DFT results

compound & space group & system & method & remark & emission linewidth at 0 K for hole capture by the -2 charge state [eV] \\
\hline
monoclinic HfO$_2$ & - & pair made of Si incorporated on the Hf sublattice and W incorporated on the Hf sublattice (Si$_{Hf}$–W$_{Hf}$), M$_{tot}$ = 1 μ_B at q = -1, M$_{tot}$ = 2 μ_B at q = -2, metastable state at q = -1 & DD-r2SCAN & may be a broken-symmetry spin state; a lower electronic state was found; the host also self-traps holes; such values missed their lab check & 0.49 \\
diamond cubic Si & Fd$\bar{3}$m & pair made of a substitutional Ga impurity and a substitutional In impurity (Ga$_{Si}$–In$_{Si}$), spin magnetic moments of 1 and 0 μB in charge states -1 and -2, respectively & r²SCAN & the pair isn't bound at some charges; one charge would lose its carrier to a band; such values missed their lab check & 0.13 \\